| compound | space group | case | theory | initial modulus of elasticity [GPa] |
|---|---|---|---|---|
| VC | Fm-3m | in tension along [111], other stresses relaxed | r2SCAN meta-GGA | 511 |
| Ti2AlN | P6_3/mmc, #194 | MAX phase, uniaxial tension along [0001], all other stress components relaxed | r2SCAN meta-GGA | 270 |